Calculated properties

Compound  Case  Functional  Remark  Transition-state Bader charge of the reacting Ti atom [e]  Transition-state Bader charge of the reacting C atom [e]  Transition-state Bader charge of the reacting N atom [e]  Transition-state Bader charge of the reacting H atom [e]
hydroxylated anatase TiO₂(001) with 4.7×10¹⁴ cm⁻² terminal OH groups  reaction O-Ti(NMe2)3* → O-TiH(NMe2)2* + MeN=CH2 (β-hydride elimination; following O-H* + Ti(NMe2)4 → O-Ti(NMe2)3* + HNMe2; the grafted Ti is bonded to one O of the surface), periodic surface cell, 1.28 nm²  r2SCAN+rVV10  the saddle may be that of another motion; the starting surface has a lower form  2.04  0.75  -1.29  -0.47